First-principles data

formula	symmetry	case	expt.	theory	remark	result
Dy4PdGa12	Im-3m	-	-	DFT (r2SCAN)	4f levels left out	calculated energy gap 0.00 eV
AgAl3As2Te2	P-4m2	-	-	hybrid DFT (HSE06)	-	lattice thermal conductivity along the most conductive direction at room temperature from the Boltzmann transport equation with HSE06 4.31 W/(m·K)
Sr3Al2O6	P21	-	Sr3Al2O6 (phase not stated): refractive index = 1.728 (at 589 nm)	HSE06, of the electrons alone, at long wavelengths	-	birefringence δ 0.030; refractive index 1.681
In2BiP	I-42d	(110) face	-	r2SCAN+rVV10	-	ionisation energy 4.79 eV
Y4O4S3	Amm2	-	-	hybrid DFT (HSE06)	-	calculated minimum vertical gap between the valence and conduction bands 3.09 eV; calculated band gap in the presence of spin-orbit coupling 3.09 eV
W2SeS3	P3m1	-	-	Boltzmann equation in r2SCAN+rVV10	-	fraction of the phonon thermal conductivity carried by interband tunneling at room temperature (r2SCAN BTE) 0.03 %; max/min LTC anisotropy at room temperature (DFT-r2SCAN + BTE) 74.30; κ_lat along the lowest-conductivity axis (T = 300 K, r2SCAN+rVV10) 1.75 W/(m·K); mean fractional phonon linewidth ⟨Γ/ω⟩ at room temperature from vdW-corrected r²SCAN 0.2 %; r2SCAN BTE lattice thermal conductivity at room temperature, averaged over x, y and z 87.31 W/(m·K)
MgIn2GeN4	I-42m	-	-	r2SCAN+rVV10	-	G 69 GPa; Young's modulus of elasticity 179 GPa
Ti3NbC4	Cmmm	(201) face	-	DFT (r2SCAN)	-	WF 4.02 eV